Calculated properties

| formula | system | method | remark | ¹⁷O C_Q [MHz] |
|---|---|---|---|---|
| amorphous InGaZnO4 (cooled at 3 K/ps) | O atom (bonded to 1 Ga and 2 Zn; to 1 In, 1 Ga and 2 Zn without the defect; 2.79 Å from the defect) at interstitial H (charge -1; as H on metal; nearest metals Ga at 1.6 Å, Zn at 2.0 Å, Ga at 2.7 Å, Ga at 2.8 Å and Zn at 3.0 Å) | HSE06 on r2SCAN geometries | such values missed their lab check; a learned potential made the glass; usually not the lowest form at this charge | 3.67 |